First-principles data

According to DFT (r2SCAN), substitutional boron on the zinc site in ordered ZnSe₀.₂₅S₀.₇₅ (P4̄3m, no. 215) (ordered phase of the alloy) has a net atomic charge of B from Bader analysis, defect charge state +1 of 1.30 e and a net atomic charge of B from Bader analysis, defect charge state -1 of 0.76 e.
According to DFT (r2SCAN), the boron interstitial in ordered In₀.₂₅Al₀.₇₅P (P4̄3m, no. 215) (ordered phase of the alloy) has a net atomic charge of B from Bader analysis, defect charge state +3 of 0.47 e, a net atomic charge of B from Bader analysis, defect charge state +2 of 0.19 e, a net atomic charge of B from Bader analysis, defect charge state +1 of -0.27 e, a net atomic charge of B from Bader analysis, defect charge state 0 of -0.27 e and a net atomic charge of B from Bader analysis, defect charge state -1 of -0.53 e.